First-principles data

| Crystal | Space group | System | Functional | Remark | Result |
|---|---|---|---|---|---|
| SiCl₃N(CH₃)₂(ads) on Si-terminated WSi₂(112), tetragonal phase | - | - | r²SCAN+rVV10//rev-vdW-DF2 | the same calculation in rev-vdW-DF2 missed its lab check | binding energy to the surface (negative if bound) -1.08 eV; formation energy with respect to gaseous CH₄, NH₃, SiH₄, HCl and H₂ -2.08 eV |
| slab of Si(110) whose top-layer atoms are each capped with one H | - | etch step H2O2(g) → H2O (near the surface, with no covalent bond to it) + O (on the site's own Si and its neighbour Si), with the surface's Si-Si (the named bond) parted (the first reaction of H2O2 near the Si-Si chain bond of (*Si)(*SiH)SiF2; once the site has reacted with 1 HF), 1.25 nm² cell | HSE06-D3(BJ)//r²SCAN+rVV10 with a ωB97M-V cluster correction | not checked against measurements | reactant adsorption energy (negative if bound) -0.31 eV; energy of the product state with respect to the non-interacting reactants -5.74 eV |
| oxygen-containing 70° asymmetric GB with boundary planes (10 6̄ 4̄ 1) and (8 6̄ 2̄ 9̄) in hcp ruthenium | - | lowest arrangement found, 1.99 solute atoms per nm² | r2SCAN | the solute changed the boundary's structure | d_min(O-Ru) 1.99 Å; mean Bader charge on solute O -0.98 e; ⟨V_Voronoi⟩ of solute O 12.6 Å³ |
| elemental tantalum | Im3̄m, #229 | Br_Ta | LAK + defect scattering theory | - | residual resistivity per atomic percent in the dilute limit 8.76 μΩ cm per at.% |
| rhodium triiodide | C2/m, #12 | - | rev-vdW-DF2 | not checked against measurements | heat of formation at 298 K from solid rhodium and I2 gas at 1 bar, with harmonic phonons -0.549 eV per atom |
| amorphous InGaZnO4 of low density (4.75 g/cm³) | - | O atom (neighbours Ga at 1.85 Å (which has 4 O), Zn at 2.01 Å (3 O), In at 2.06 Å (4 O)), defect-free, quenched sample 2, 1 eV broadening, energy scale calibrated to ZnO's measured peak | r²SCAN with half a core hole | not checked against measurements; a learned potential made the glass | O K-edge absorption cross section at the 1st of 2 peaks 1.02 Mb; oxygen K-edge photoabsorption cross section at peak 2 of 2 1.09 Mb |
| Co(EtCp)2 adsorbed on Al/Co-terminated CoAl(110) precovered with 1.9 CH3CH(CH2)CH3 per nm² | - | 1.6 nm² cell | rev-vdW-DF2 | this method missed its lab check on clean surfaces; the program warned about an electronic state | binding energy to the surface (negative if bound) -1.54 eV; change in adsorption energy relative to the clean surface (positive = weaker binding) 0.19 eV |
| C₂H₄ adsorbed at the fluorinated (1̄11) face of monoclinic HfO₂, 18.3 F per square nanometre | - | coverage 0.76 per nm², intact | HSE06-D3//r²SCAN+rVV10 | not checked against measurements; the surface is metastable, as it has a lower form | ΔE_ads (negative means binding) -0.48 eV |